DFT-r2SCAN gives Pt on Ga's site in Ga3AlP4 (P-43m) (an ordered alloy) (remark: this charge state isn't settled) a platinum Bader net charge at a total defect charge of +1 of -0.24 e, a platinum Bader net charge at a total defect charge of 0 of -0.23 e and a platinum Bader net charge at a total defect charge of -1 of -0.31 e. DFT-r2SCAN predicts that a Pt dopant on a Ta site (PtTa) in orthorhombic tritantalum pentanitride (8f site, 6-fold N coordination, ⟨d⟩ = 2.09 Å) has a platinum Bader net charge at a total defect charge of +3 of 0.99 e, a platinum Bader net charge at a total defect charge of -1 of 1.21 e and a platinum Bader net charge at a total defect charge of -3 of 0.62 e. DFT-r2SCAN gives a Pt dopant on a Cd site (PtCd) in hawleyite (cadmium monosulfide) (remark: this charge state isn't settled) a platinum Bader net charge at a total defect charge of +1 of 0.45 e.